DFT results

We ran vdW-DF-cx on rhombohedral strontium gold germanide Sr2Au3Ge (R-3m, no. 166) and found that its E_form is -0.63 eV per atom.

When hexagonal Fe-Co-Mn compound FeCo4Mn (P6/mmm, no. 191) is calculated with PBEsol+DMFT, the largest persistent d-electron local moment in the paramagnet is 1.655 μB, the maximum equal-time d-shell moment is 2.652 μB and the ratio of the quasiparticle effective mass to the band mass is 2.126.

We ran PBEsol on orthorhombic chromium germanide CrGe2 (Fmmm, no. 69) (remark: doubtful: it relaxed to a cell whose proportions differ from the given one's by over 8%) and found that its volume per atom is 13.5 A^3/atom.

When YTiAl4 (F-43m) (on the lattice of YScAl4) is calculated with PBEsol, the electron-phonon resistivity at 300 K is 23.7 uOhm cm.

When L12 CrNi3 (uniaxially strained by -1% along [001]) is calculated with LAK, the electronic density of states near the Fermi level (within about 0.2 eV) is 0.981 states/eV per atom, the average electron speed at the Fermi level is 2.296 10⁵ m/s, the near-EF spin polarization is 51.23 % and the maximum site-projected spin moment is 2.761 μB.

We ran BEEF-vdW on tetragonal Ti2PdNiZn2In2 (P-4m2, no. 115) and found that its E_form is -0.23 eV per atom.

When orthorhombic BTe (Fmm2, no. 42) (using the BSe cell parameters) is calculated with vdW-DF3-opt1, the computed energy band gap is 0.00 eV.

We ran PBEsol on Sc2Se2Te (Immm) and found that its K0 is 45 GPa.

We ran SCAN+rVV10 on hexagonal Ti-Ta compound Ti5Ta (P-62m, no. 189) and found that its electronic density of states near the Fermi level (within about 0.2 eV) is 1.394 states/eV per atom.

When MgZn3Hg2S5Se (Cm) is calculated with LAK (remark: doubtful: it includes the strain energy of another functional's geometry), the E_form is -0.80 eV per atom.

We ran PET-OMAD-S (machine-learned potential) on trigonal scandium indium nitride ScInN2 (P-3m1, no. 164) (remark: without LO-TO splitting) and found that its ω_max(Γ) is 630 1/cm.

We ran r2SCAN on orthorhombic Ta2SiGe (Amm2, no. 38) and found that its volume per atom is 15.8 A^3/atom.

We ran r2SCAN+rVV10 on AlB2N3 (Cm) (at 7.5 GPa) and found that its volume per atom is 8.3 A^3/atom.

When trigonal calcium vanadium palladium oxide CaV2PdO8 (P-3, no. 147) is calculated with TASK (remark: doubtful), the electron effective mass m* is 2.99 mₑ.

When In3GaSe2S2 (R3m) (-1.5% uniaxial strain along [11-20]) is calculated with rVV10, the strain energy Es is 1.205 meV/atom and the axial stress under uniaxial loading (tensile positive) is -0.942 GPa.

When monoclinic Ta4CP (C2/m, no. 12) is calculated with SevenNet-0 (machine-learned potential) (remark: doubtful: it relaxed to a cell whose proportions differ from the given one's by over 8%; without LO-TO splitting), the ω_max(Γ) is 575 1/cm.

When tetragonal NaCa2SbO (P4/mmm, no. 123) is calculated with PBEsol (remark: without LO-TO splitting), the ω_max(Γ) is 361 1/cm.

When tetragonal hafnium zirconium vanadium nitride HfZr2VN4 (I4/mmm, no. 139) is calculated with PET-OMat-S (machine-learned potential) (remark: not the ground state; without LO-TO splitting), the ω_max(Γ) is 552 1/cm.

When rhombohedral aluminum telluride AlTe (R-3m, no. 166) is calculated with r2SCAN+rVV10, the volume per atom is 31.4 A^3/atom.

When tetragonal Ba-Ag-Au-Bi compound Ba2AgAu4Bi3 (P-4m2, no. 115) is calculated with PBEsol+D3(BJ), the electronic density of states near the Fermi level (within about 0.2 eV) is 0.288 states/eV per atom.

When tetragonal Mg-Cu-Au compound Mg2CuAu4 (I4/mmm, no. 139) is calculated with PBEsol, the computed energy band gap is 0.00 eV.

We ran MACE-MPA-0 (machine-learned potential) on orthorhombic Ti4N3O (Cmmm, no. 65) and found that its volume per atom is 9.7 A^3/atom.

When α-TiBr3 is calculated with LDA, the magnetization M is 0.25 μB/atom.

When AgAu2In (P4/mmm) is calculated with HSE06 (remark: doubtful: the cell and its end members may not have kept one structure), the formation energy referenced to the Pm-3m phases of Ag3In and Au3In is -36.18 meV/atom.

We ran HSE06+BSE on La2YAlO6 (R-3) (remark: doubtful) and found that its Eb^exc of the direct-exciton ground state is 0.587 eV, its first bright exciton energy EX is 5.615 eV and its refractive index at 589 nm including excitonic effects is 2.125.

When V2Cu2C (R-3m) is calculated with r2SCAN, the E_form is -0.18 eV per atom.

We ran optB88-vdW on monoclinic AuGeAs2 (C2/m, no. 12) (+0.75% equibiaxial strain in (010)) and found that its volume per atom is 21.1 A^3/atom.

When tetragonal Zr-Ag-Al compound Zr2AgAl2 (P4/mbm, no. 127) is calculated with PET-OMat-S (machine-learned potential), the C44 is 100.4 GPa, the isotropic Poisson ratio (VRH) is 0.220, the longitudinal wave speed cL in a polycrystal is 5.698 km s⁻¹, the polycrystalline transverse sound velocity is 3.416 km s⁻¹ and the Debye temperature derived from elastic moduli is 419.5 K.

When rhombohedral rubidium lead phosphide Rb4PbP2 (R-3m, no. 166) is calculated with BEEF-vdW, the electronic density of states near the Fermi level (within about 0.2 eV) is 1.180 states/eV per atom.

When trigonal Pb2BO3Br (P321, no. 150) is calculated with optB88-vdW, the volume per atom is 20.8 A^3/atom.

When trigonal calcium magnesium phosphide CaMg2P2 (P-3m1, no. 164) is calculated with PET-MAD-S 1.6 (machine-learned potential), the K0 is 56 GPa.

We ran PBEsol on kesterite Cu2ZnGeS4 (I-4, no. 82) (+1% equibiaxial strain in (100)) and found that its strain energy Es is 1.134 meV/atom and its mean biaxial stress (tension positive) is 0.994 GPa.